First-principles data

1. cubic calcium metasilicate perovskite, Be atom occupying a Si lattice site, sublattice concentration 1/7: r2SCAN+rVV10 (remark: doubtful: the moment doesn't fit the electron count, so bands are partly filled on this k-mesh) total spin moment ms of the cell 1.263 μB, maximum atom-resolved spin moment 0.093 μB
2. YPd5Te in P4/mmm, #123, Gd atom occupying an Y lattice site, sublattice concentration 1/4: HSE06 total spin moment ms of the cell 7.984 μB, maximum atom-resolved spin moment 7.058 μB
3. scheelite-type SrMoO4 in I41/a, Ti substituting for Sr, 1 in 8: r2SCAN+D3(BJ)-ATM total spin moment ms of the cell 2 μB, maximum atom-resolved spin moment 1.315 μB
4. Si2N2O (disilicon dinitride oxide) in Cmc21, #36, Cu atom occupying a Si lattice site, sublattice concentration 1/16: r2SCAN (remark: doubtful: the cell isn't fully relaxed) total spin moment ms of the cell 3 μB, maximum atom-resolved spin moment 0.963 μB
5. LiCl2 in P-1, #2, Mg atom occupying a Li lattice site, sublattice concentration 1/8: SOGGA total spin moment ms of the cell 0.997 μB, maximum atom-resolved spin moment 0.369 μB
6. NaBiF6 (sodium hexafluorobismuthate) in R-3, #148, Ba atom occupying a Na lattice site, sublattice concentration 1/4: SCAN+rVV10 (remark: doubtful: the moment doesn't fit the electron count, so bands are partly filled on this k-mesh) total spin moment ms of the cell 0.530 μB, maximum atom-resolved spin moment 0.044 μB
7. α-mercury sulfide, Cr atom occupying a Hg lattice site, sublattice concentration 1/12: rev-vdW-DF2+U total spin moment ms of the cell 4.001 μB, maximum atom-resolved spin moment 3.712 μB
8. Sr2GeSe4 in Ama2, Bi substituting for Se (3-fold site), 1 in 16: PBEsol+SOC (remark: doubtful: the moment doesn't fit the electron count, so bands are partly filled on this k-mesh) total spin moment ms of the cell 0.639 μB, maximum atom-resolved spin moment 0.192 μB, magnitude of the largest atomic orbital magnetic moment 0.045 μB
9. KNa4CuO2Se in P4/mmm, Sb substituting for Se, 1 in 4: BEEF-vdW total spin moment ms of the cell 1 μB, maximum atom-resolved spin moment 0.253 μB
10. trirutile Ta2VO6, Ru atom occupying a vanadium lattice site, sublattice concentration 1/4: r2SCAN+rVV10 (remark: not the ground state) total spin moment ms of the cell 9 μB, maximum atom-resolved spin moment 2.193 μB
11. B2 ScCo, Hf atom occupying a Sc lattice site, sublattice concentration 1/16: AM05 (remark: doubtful: the moment doesn't fit the electron count, so bands are partly filled on this k-mesh) total spin moment ms of the cell 1.966 μB, maximum atom-resolved spin moment 0.211 μB
12. Mg3BN3 in P63/mmc, V substituting for Mg (3-fold site), 1 in 24: PBEsol (remark: doubtful: the moment doesn't fit the electron count, so bands are partly filled on this k-mesh) total spin moment ms of the cell 2.867 μB, maximum atom-resolved spin moment 1.680 μB